DFT results

GGA-PBEsol run on rhombohedral MgGeN2 [#160] (remark: doubtful: the gap is so narrow that the bands may be inverted) finished: harmonic average of the effective mass of holes over crystal directions = 0.306 m0
DFT-LDA run on CdCl2 [R-3m], sheet, 1 layer finished: harmonic average of the effective mass of holes over crystal directions = 1.004 m0
GGA-PBEsol run on monoclinic YScTa2O8 [#3] (remark: doubtful) finished: harmonic average of the effective mass of holes over crystal directions = 2.814 m0
r²SCAN run on CsKF2 [P4/mmm] (remark: doubtful) finished: harmonic average of the effective mass of holes over crystal directions = 1.597 m0
DFT-LDA run on Ba2Sr2Hf3ZrO12 [P4mm] (remark: doubtful) finished: harmonic average of the effective mass of holes over crystal directions = 1.204 m0
SCAN run on Ga2TeS [R3m] finished: harmonic average of the effective mass of holes over crystal directions = 0.422 m0
PBE+D3(BJ) run on W5S6Se4 [Cm], sheet, 1 layer finished: harmonic average of the effective mass of holes over crystal directions = 0.443 m0
PBE+D3(BJ) run on monoclinic HfZrS4 [#10], two-dimensional (2D) nanosheet, number of layers: 3 finished: harmonic average of the effective mass of holes over crystal directions = 0.267 m0
GGA-PBEsol run on triclinic TiGeSi2N4O2 [#1] (remark: doubtful) finished: harmonic average of the effective mass of holes over crystal directions = 2.955 m0
GGA-PBE run on orthorhombic CrGaS2Br2 [#25] (remark: doubtful) finished: harmonic average of the effective mass of holes over crystal directions = 6.124 m0
PW91 run on hexagonal BN [#187], two-dimensional (2D) nanosheet, number of layers: 2 finished: harmonic average of the effective mass of holes over crystal directions = 1.259 m0
GGA-PBEsol run on rhombohedral MgZnSiGeO6 [#146] finished: harmonic average of the effective mass of holes over crystal directions = 2.620 m0
GGA-PBEsol run on HfZrN2O [Cm] finished: harmonic average of the effective mass of holes over crystal directions = 1.156 m0, ΔE_mix vs. Cm Hf2N2O and Cm Zr2N2O = 0.880 meV/atom
PBE+D3(BJ) run on trigonal HgMgS2 [#156] finished: harmonic average of the effective mass of holes over crystal directions = 0.317 m0
PW91 run on BaSrTi2O6 [I4mm] (remark: doubtful) finished: harmonic average of the effective mass of holes over crystal directions = 1.239 m0
PBE+D3(BJ) run on rhombohedral InGaSSe [#160], two-dimensional (2D) nanosheet, number of layers: 3 finished: harmonic average of the effective mass of holes over crystal directions = 1.845 m0
r2SCAN+D3(BJ) run on rhombohedral MoW3S8 [#160] finished: harmonic average of the effective mass of holes over crystal directions = 0.666 m0
DFT-LDA run on rhombohedral PbAs2Se2Te2 [#166], two-dimensional (2D) nanosheet, number of layers: 2 finished: harmonic average of the effective mass of holes over crystal directions = 0.388 m0
r²SCAN run on SnGe3Si8 [C2] finished: harmonic average of the effective mass of holes over crystal directions = 0.172 m0, ΔE_mix vs. I-4m2 GeSi2 and I-4m2 SnSi2 = 11.30 meV/atom
GGA-PBEsol run on trigonal Si6Sn3GeC2 [#143] finished: harmonic average of the effective mass of holes over crystal directions = 0.339 m0, isotropic shear modulus μ (Hill approximation) = 59.27 GPa, E_VRH = 147.5 GPa, highest Γ-point phonon frequency of the simulation cell = 771.0 cm-1, ΔE_mix vs. P31m Si2SnGe and P31m Si2SnC = -55.44 meV/atom, isotropic Poisson ratio (VRH) = 0.244
GGA-PBEsol run on Na3LiNb4O12 [R3] (remark: doubtful) finished: harmonic average of the effective mass of holes over crystal directions = 3.327 m0
vdW-DF-cx run on monoclinic BiSbBr6 [#5] finished: harmonic average of the effective mass of holes over crystal directions = 2.153 m0
PBE+D3(BJ) run on cubic AlF3 [#221] (remark: doubtful) finished: harmonic average of the effective mass of holes over crystal directions = 2.739 m0
LAK run on trigonal KTlTiF6 [#156] (remark: doubtful) finished: harmonic average of the effective mass of holes over crystal directions = 2.129 m0